Simulation summary

DFT (PBEsol) predicts that intermetallic MnCu2 in Cmcm, #63 has a total magnetic moment per atom of 1.23 μB per atom.

DFT (r2SCAN) predicts that Ru5CoNi2 in I4/mmm (at 8 GPa) has a total magnetic moment per atom of 0.27 μB per atom.

DFT (r2SCAN) predicts that CrTaF6 (chromium tantalum fluoride) in P4/mmm, #123 (P4/mmm ordering, 33% unlike pairs) has a total magnetic moment per atom of 0.25 μB per atom.

HLE16 predicts that SrRuFeO6 (strontium ruthenium iron oxide) in P-31c, #163 has a total magnetic moment per atom of 0.67 μB per atom.

WC predicts that L12 PtNi3 in Pm-3m, #221 (+1% (111) biaxial strain) has a total magnetic moment per atom of 0.59 μB per atom. In the lab, unstrained PtNi3 (Cu3Au type (L1_2), ordered, Pm-3m) shows a saturation moment per atom of 0.38 μB (annealed, ordered; extrapolated to 0 K).

DFT-LDA gives intermetallic MoNi3Cu4 in P-4m2, #115 a total magnetic moment per atom of 0.00 μB per atom.

MN15 gives Pb2NiF6 (lead nickel fluoride) in P-3m1, #164 (with the lattice vectors of Ba2NiF6) a total magnetic moment per atom of 0.22 μB per atom.

HISS gives intermetallic FeMoCo16 in C2/m, #12 a total magnetic moment per atom of 1.90 μB per atom.

DFT (PBEsol) gives intermetallic CoPtFe6 in P-6m2, #187 (remark: not the ground state) a total magnetic moment per atom of 2.20 μB per atom.

DFT (r2SCAN) predicts that intermetallic MnInAl2 in I4/mmm, #139 has a total magnetic moment per atom of 0.68 μB per atom.

DFT (r2SCAN) gives Ti3Ru4Ni2Al3 in P-3m1 (P-3m1 order with 33% unlike pairs) a total magnetic moment per atom of 0.09 μB per atom.

r2SCAN+rVV10 gives CoNiZrSi2 (cobalt nickel zirconium silicide) in F222, #22 (with the lattice vectors of CoPdZrSi2) a total magnetic moment per atom of 0.26 μB per atom.

DFT (r2SCAN) predicts that Sc6MnGeN in F-43m, #216 has a total magnetic moment per atom of 0.26 μB per atom.

HISS gives TiNb3S4Se4 in P3m1, #156 (P = 3 GPa) a total magnetic moment per atom of 0.24 μB per atom.

DFT-LDA gives Mn3AlTe6 (manganese aluminum telluride) in Pm, #6 (P = 1.5 GPa) a total magnetic moment per atom of 0.89 μB per atom.

DFT (PBEsol) predicts that RbFeF6 (rubidium iron fluoride) in R-3, #148 has a total magnetic moment per atom of 0.38 μB per atom.